First-principles data

With DFT (PBEsol), we obtain for Zr4CAs4 (I4/mmm) (at 6 GPa) a relative volume variation of -6.320 %.
With DFT (PBE), we obtain for AsCuHg (P4/nmm, #129) (6 GPa) a relative volume variation of -6.962 %.
With DFT (PBEsol), we obtain for CoAlO3 (R-3) (at 9 GPa) a relative volume variation of -3.226 %.
Calculations on Sb3GaAs4 (P3m1) (at 3 GPa) with DFT (PBEsol) yield a relative volume variation of -7.287 %.
Calculations on N5Ti3Zr2 (R-3m, #166) (3 GPa) with DFT (PBEsol) yield a relative volume variation of -1.047 %.
Calculations on MgS (P6_3mc, #186) (1.5 GPa) with DFT (PBEsol) yield a relative volume variation of -2.415 %.
Calculations on O8Ti3V (P-4m2, #115) (7.5 GPa) with DFT (PBE) yield a relative volume variation of -4.165 %.
With DFT (PBEsol), we obtain for BiO6SbSr (P312, #149) (10 GPa) a relative volume variation of -9.697 %.
Calculations on LiPbN (P42/mmc) (at 6 GPa) with DFT (PBE) yield a relative volume variation of -8.379 %.
With DFT (PBEsol), we obtain for C4GeSn5 (R3m, #160) (2.5 GPa) a relative volume variation of -3.447 %.
Calculations on ReS4W (P-6m2, #187) (3 GPa) with rev-vdW-DF2 yield a relative volume variation of -5.587 %.
Calculations on Li2AgP (P63/mmc) (at 3 GPa) with r2SCAN meta-GGA yield a relative volume variation of -4.731 %.
With DFT (PBE), we obtain for rhombohedral Bi (R-3m) (at 4.5 GPa) a relative volume variation of -10.48 %.
Calculations on Hf2O6Zr (P-3m1, #164) (2.5 GPa) with DFT (PBEsol) yield a relative volume variation of -0.932 %.
Calculations on CuIn2PS2 (I-4m2, #119) (6 GPa) with DFT (PBEsol) yield a relative volume variation of -6.867 %.
With DFT (PBEsol), we obtain for Cd2LaTaN4 (I-4m2) (at 6 GPa) a relative volume variation of -3.709 %.
With DFT (PBE), we obtain for AlAuI6K2 (P4/mmm, #123) (6 GPa) a relative volume variation of -16.64 %.
Calculations on Mn2OSe (R-3m, #166) (15 GPa) with DFT (PBEsol) yield a relative volume variation of -11.04 %.
Calculations on Te (C2/m, #12) (0.5 GPa) with DFT (PBEsol) yield a relative volume variation of -1.013 %.
With DFT (PBEsol), we obtain for AlInN3Y (P4mm, #99) (3 GPa) a relative volume variation of -1.635 %.
Calculations on SSeSnZn (P-6m2, #187) (4 GPa) with rev-vdW-DF2 yield a relative volume variation of -14.63 %.
Calculations on scheelite O4SrW (5 GPa) with DFT (PBEsol) yield a relative volume variation of -5.909 %.
With r2SCAN meta-GGA, we obtain for MgZn2-type Os2Zr (3 GPa) a relative volume variation of -1.031 %.
With DFT (PBE), we obtain for AuNiSi4 (P4/mmm, #123) (3 GPa) a relative volume variation of -2.302 %.